First-principles data

Q: What does r²SCAN give for ordered Mg0.25Zn0.75Se (space group I-42m, No. 121)?
A: The largest longitudinal e is 0.08 C/m², the largest longitudinal d is 1.1 pC/N, the largest shear d is 1.9 pC/N, the size of hydrostatic d is 0.0 pC/N, the largest longitudinal g is 14.2 mV m/N and the largest thickness coupling k2 is 0.1 %.